We ran MACE-MPA-0 (machine-learned potential) on monoclinic Pd3Fe2Co (space group Cm, monoclinic) and found that its average volume per atom is 14 A^3/atom.

When orthorhombic C4H10N2O4 (space group P212121, orthorhombic) (at 2 GPa) is calculated with r2SCAN+D3(BJ), the lowest Γ-point phonon frequency excluding acoustic modes (imaginary reported as negative) is 51.87 1/cm.

We ran DFT (r2SCAN) on rhombohedral CuInSn2O6 (space group R3, rhombohedral) (-1.5% uniaxial deformation along [0001]) and found that its average volume per atom is 12 A^3/atom.

When ThCr2Si2-type BaPd2As2 (at 4.5 GPa) is calculated with PBEsol+DMFT, the maximum long-time d-shell magnetic moment in the paramagnetic phase is 0.024 μB, the maximum instantaneous local moment of a d shell is 0.702 μB and the quasiparticle mass enhancement is 1.021.

We ran DFT (LDA) on cubic NiRu (space group Pm-3m, cubic) and found that its mean density of states in a window of roughly ±0.2 eV centred on E_F is 1.101 states/eV per atom and its average electron speed at the Fermi level is 4.353 10⁵ m/s.

We ran DFT (PBEsol) on tetragonal Hf2Pt2Co2ZnGa (space group P-4m2, tetragonal) (+0.75% uniaxial deformation along [110]) and found that its average volume per atom is 15 A^3/atom.

When SbS (space group P-3m1) is calculated with HISS+SOC (remark: doubtful: the k-points may have missed a band edge, or a crossing of bands), the computed lowest direct band-gap energy E_dir is 0.160 eV.

We ran DFT (r2SCAN) on BaVF6 (space group R-3m) and found that its formation energy is -3.6 eV/atom.